Simulation summary

With PET-MAD-S 1.6+D3(BJ) (machine-learned potential), we obtain for BaSe2Te (space group Cc) (remark: doubtful: it relaxed to a cell whose proportions differ from the given one's by over 8%) an E_form of -1.1 eV/atom.
With DFT-r2SCAN, we obtain for FeRhAl2 (space group #123) (remark: without LO-TO splitting) a highest optical phonon frequency at Γ of 385 cm^-1.
Calculations on In2Ga2Al3As7 (space group R3m) with DFT-PBEsol (remark: without LO-TO splitting) yield a highest optical phonon frequency at Γ of 372 cm^-1.
With DFT-r2SCAN, we obtain for Ba2PbF6 (space group #71) ((010) in-plane biaxial strain of +1.6%, no out-of-plane cell relaxation) an energy relative to the unstrained structure of 4.359 meV per atom and an average in-plane stress (σxx + σyy)/2 (tensile > 0) of 2.219 GPa.